Simulation summary

Crystal  Symmetry  Method  Remark  Conduction-band effective mass [m0]
RbMgTlF4  I4mm  r²SCAN  -  0.64
Sc2MgO4  R3m  vdW-DF-cx+U  -  0.82
Cd2Zn2S3Se  Pm, No. 6  r²SCAN  -  0.16
Cs2InSb  Amm2, No. 38  GGA-PBEsol  doubtful: the gap is so narrow that the bands may be inverted  0.38
AuAlSe2  R-3m, No. 166  r²SCAN  -  0.17
Al5PAs4  I-4, No. 82  rev-vdW-DF2  doubtful  0.32
Ba2MgS3  Immm  HSE  -  0.43
HgBeZn2S2Se2  P2, No. 3  r²SCAN  -  0.16